{"formula": "initially bare monoclinic HfO2(-111), then modified (O replaced by 2 F: 0.8 per nm²)", "case": "recoil ejection of HfF2 from the surface, kick along the outward normal to the group HfF2 as a whole with ligands that it shared with its neighbours, which has 5 Hf-O and 3 F-Hf bonds to the surface and whose Hf lies 1.23 Å below the highest atom, 1.31 nm² cell at 0 K, one trajectory after a recoil of 21.24 eV", "xc": "r²SCAN molecular dynamics", "angle of its flight from the normal (as the HfF2O comes clear) [degrees]": 47, "kinetic energy of its lateral motion (as the HfF2O comes clear) [eV]": 1.34, "kinetic energy of its rotation and vibration (as the HfF2O comes clear) [eV]": 1.73, "kinetic energy of the slab (as the HfF2O comes clear) [eV]": 2.61, "largest displacement in the slab (as the HfF2O comes clear) [Å]": 1.05}
{"formula": "fluorinated (-111)-oriented surface of monoclinic-phase ZrO2 with fluorine at 18.0 atoms per square nanometre", "case": "recoil ejection of ZrF from the surface, one trajectory at a recoil energy of 17.5 eV, collective outward-normal kick to ZrF including bridging ligands, 3 Zr-O, 3 Zr-F and 1 F-Zr surface bonds, Zr 2.30 Å below the highest atom, 1.33 nm² cell, 0 K", "xc": "r²SCAN molecular dynamics", "remark": "may be off, as the trajectory didn't conserve energy well", "angle of its flight from the normal (as the ZrF2O comes clear) [degrees]": 51, "kinetic energy of its lateral motion (as the ZrF2O comes clear) [eV]": 1.15, "kinetic energy of its rotation and vibration (as the ZrF2O comes clear) [eV]": 0.98, "kinetic energy of the slab (as the ZrF2O comes clear) [eV]": 3.98, "largest displacement in the slab (as the ZrF2O comes clear) [Å]": 2.96}